Simulation summary

Formula & Space group & System & Functional & Remark & Result \\
\hline
ScAgSe2 & P-3m1 & +2.25% biaxial strain in the (10-10) plane, other dimensions held & DFT (r2SCAN) & doubtful & conduction-band effective mass 0.66 mₑ \\
monoclinic BaSrNH & #8 & - & HSE06@PBE & - & theoretical min. direct gap 2.891 eV \\